We ran HSE06+D3 on Mg3NiO4 (No. 221) and found that its max. atomic moment is 1.66 μ_B, its saturation magnetization is 0.00 T and its energetic preference for ferromagnetism over the lowest-lying alternative ordering is -148 meV per magnetic atom.
We ran r²SCAN+U on manganese(IV) fluoride (No. 109) and found that its max. atomic moment is 2.38 μ_B, its saturation magnetization is 0.61 T and its energetic preference for ferromagnetism over the lowest-lying alternative ordering is 1 meV per magnetic atom.
We ran r²SCAN on Lu3HgC (Pm-3m) and found that its max. atomic moment is 0.12 μ_B, its saturation magnetization is 0.08 T, its spin polarization ratio at the Fermi energy (absolute value) is 58 % and its energetic preference for ferromagnetism over the lowest-lying alternative ordering is 25 meV per magnetic atom.
When Na2FeO3 (No. 5) is calculated with r²SCAN+U, the max. atomic moment is 3.95 μ_B, the saturation magnetization is 0.00 T and the energetic preference for ferromagnetism over the lowest-lying alternative ordering is -1 meV per magnetic atom.
When EuAc3O4Se2 (P3m1) is calculated with r²SCAN (remark: the magnetic order is undecided), the max. atomic moment is 6.08 μ_B, the saturation magnetization is 0.32 T, the spin polarization ratio at the Fermi energy (absolute value) is 87 % and the energetic preference for ferromagnetism over the lowest-lying alternative ordering is 0.0 meV per magnetic atom.
When manganese monoantimonide (No. 216) is calculated with r²SCAN, the max. atomic moment is 4.12 μ_B, the saturation magnetization is 0.78 T, the spin polarization ratio at the Fermi energy (absolute value) is 100 % and the energetic preference for ferromagnetism over the lowest-lying alternative ordering is 208.9 meV per magnetic atom. Experimentally, MnSb (P63/mmc) has an ordered moment of 3.3 μB (powder, for Mn, 293 K, form factor extrapolated to H = 0, neutron diffraction). Experimentally, MnSb (hexagonal, P63/mmc) has a saturation magnetisation of 0.892 T.
We ran r²SCAN on Gd2BeO4 (No. 36) and found that its max. atomic moment is 6.82 μ_B, its saturation magnetization is 0.00 T and its energetic preference for ferromagnetism over the lowest-lying alternative ordering is -4 meV per magnetic atom.
When RbFe2O2(PO4) (I-42d) is calculated with r²SCAN, the max. atomic moment is 3.44 μ_B, the saturation magnetization is 0.00 T and the energetic preference for ferromagnetism over the lowest-lying alternative ordering is -432 meV per magnetic atom.
We ran r²SCAN+U on Cr4Sb3AsO16 (No. 25) and found that its max. atomic moment is 2.41 μ_B, its saturation magnetization is 0.00 T and its energetic preference for ferromagnetism over the lowest-lying alternative ordering is -11 meV per magnetic atom.
When Rb2RuNbO6 (No. 148) is calculated with r²SCAN, the max. atomic moment is 1.36 μ_B, the saturation magnetization is 0.00 T and the energetic preference for ferromagnetism over the lowest-lying alternative ordering is -208 meV per magnetic atom.
When K3YCr2O6 (No. 12) is calculated with r²SCAN+U (remark: the magnetic order is undecided), the max. atomic moment is 2.52 μ_B, the saturation magnetization is 0.44 T and the energetic preference for ferromagnetism over the lowest-lying alternative ordering is 0.0 meV per magnetic atom.
We ran r²SCAN+U+rVV10 on ZnNiO2 (No. 123) and found that its max. atomic moment is 1.66 μ_B, its saturation magnetization is 0.00 T and its energetic preference for ferromagnetism over the lowest-lying alternative ordering is -115 meV per magnetic atom.
We ran r²SCAN+U on TiVO4 (No. 19) and found that its max. atomic moment is 0.83 μ_B, its saturation magnetization is 0.21 T and its energetic preference for ferromagnetism over the lowest-lying alternative ordering is 6 meV per magnetic atom.
When VCo (Pm-3m) is calculated with r²SCAN, the max. atomic moment is 1.56 μ_B, the saturation magnetization is 0.95 T, the spin polarization ratio at the Fermi energy (absolute value) is 63 % and the energetic preference for ferromagnetism over the lowest-lying alternative ordering is 77 meV per magnetic atom.
We ran r²SCAN+U on ferrous chromate (No. 63) and found that its max. atomic moment is 3.86 μ_B, its saturation magnetization is 0.65 T, its spin polarization ratio at the Fermi energy (absolute value) is 100 % and its energetic preference for ferromagnetism over the lowest-lying alternative ordering is 15 meV per magnetic atom.
When Na2RhGeO6 (No. 146) is calculated with r²SCAN, the max. atomic moment is 1.12 μ_B, the saturation magnetization is 0.00 T and the energetic preference for ferromagnetism over the lowest-lying alternative ordering is -38 meV per magnetic atom.
When RbOsOF4 (No. 12) is calculated with r²SCAN+rVV10, the max. atomic moment is 1.05 μ_B, the saturation magnetization is 0.00 T and the energetic preference for ferromagnetism over the lowest-lying alternative ordering is -214 meV per magnetic atom.
When InCrSe2 (No. 227) is calculated with r²SCAN, the max. atomic moment is 3.40 μ_B, the saturation magnetization is 0.00 T, the spin polarization ratio at the Fermi energy (absolute value) is 0.0 % and the energetic preference for ferromagnetism over the lowest-lying alternative ordering is -28 meV per magnetic atom.
We ran r²SCAN on LaCo2Ge2 (No. 139) and found that its max. atomic moment is 1.14 μ_B, its saturation magnetization is 0.00 T, its spin polarization ratio at the Fermi energy (absolute value) is 0.0 % and its energetic preference for ferromagnetism over the lowest-lying alternative ordering is -26 meV per magnetic atom.
When Mn8FeH (No. 139) is calculated with r²SCAN, the max. atomic moment is 3.68 μ_B, the saturation magnetization is 0.00 T, the spin polarization ratio at the Fermi energy (absolute value) is 0.0 % and the energetic preference for ferromagnetism over the lowest-lying alternative ordering is -173 meV per magnetic atom.
When La8Mg3NiMn4O24 (No. 148) is calculated with r²SCAN+rVV10, the max. atomic moment is 2.50 μ_B, the saturation magnetization is 0.20 T and the energetic preference for ferromagnetism over the lowest-lying alternative ordering is -4 meV per magnetic atom.
When FeRhO3 (No. 194) is calculated with r²SCAN+U, the max. atomic moment is 3.71 μ_B, the saturation magnetization is 0.00 T and the energetic preference for ferromagnetism over the lowest-lying alternative ordering is -262 meV per magnetic atom.
We ran r²SCAN+U on FeVWO7 (No. 146) and found that its max. atomic moment is 3.77 μ_B, its saturation magnetization is 0.00 T and its energetic preference for ferromagnetism over the lowest-lying alternative ordering is -12 meV per magnetic atom.
When Li2CeSi2 (I4/mmm) is calculated with GGA-PBE, the max. atomic moment is 0.70 μ_B, the saturation magnetization is 0.00 T, the spin polarization ratio at the Fermi energy (absolute value) is 0.0 % and the energetic preference for ferromagnetism over the lowest-lying alternative ordering is -16 meV per magnetic atom.
When dipotassium hexafluoromanganate (No. 164) is calculated with r²SCAN, the max. atomic moment is 2.44 μ_B, the saturation magnetization is 0.00 T and the energetic preference for ferromagnetism over the lowest-lying alternative ordering is -1 meV per magnetic atom.
When spinel cobalt orthogermanate is calculated with r²SCAN+U+rVV10, the max. atomic moment is 2.61 μ_B, the saturation magnetization is 0.00 T and the energetic preference for ferromagnetism over the lowest-lying alternative ordering is -1 meV per magnetic atom. Experiment gives it an ordered moment of 3.2 μB (spinel, for Co, neutron diffraction).
We ran r²SCAN on K3FeO2 (No. 92) and found that its max. atomic moment is 2.50 μ_B, its saturation magnetization is 0.00 T and its energetic preference for ferromagnetism over the lowest-lying alternative ordering is -6 meV per magnetic atom.
We ran r²SCAN+rVV10 on FeCrF6 (No. 102) and found that its max. atomic moment is 3.98 μ_B, its saturation magnetization is 0.24 T and its energetic preference for ferromagnetism over the lowest-lying alternative ordering is -54 meV per magnetic atom.
When KCuNpS3 (No. 63) is calculated with r²SCAN, the max. atomic moment is 2.98 μ_B and the saturation magnetization is 0.24 T.
We ran r²SCAN+U on Cs2Ba2V3F12 (No. 147) and found that its max. atomic moment is 2.24 μ_B, its saturation magnetization is 0.00 T and its energetic preference for ferromagnetism over the lowest-lying alternative ordering is -71.1 meV per magnetic atom.
We ran r²SCAN+U on LiCrO(SO4) (P-1) and found that its max. atomic moment is 2.25 μ_B, its saturation magnetization is 0.00 T and its energetic preference for ferromagnetism over the lowest-lying alternative ordering is -37 meV per magnetic atom.
We ran GGA-PBE on LiGd2VO6 (No. 14) and found that its max. atomic moment is 6.79 μ_B, its saturation magnetization is 0.00 T and its energetic preference for ferromagnetism over the lowest-lying alternative ordering is -3 meV per magnetic atom.